Calculated properties

At the HSE06 with spin-orbit coupling level, LiAuS [Cmme] shows a calculated band gap of 1.88 eV. According to r2SCAN+rVV10, LiBeN [P2₁/c] (gap: HSE06, wavelength: 589, thickness: 500) has a calculated Kane energy of the transition across the least direct gap of 0.00 eV.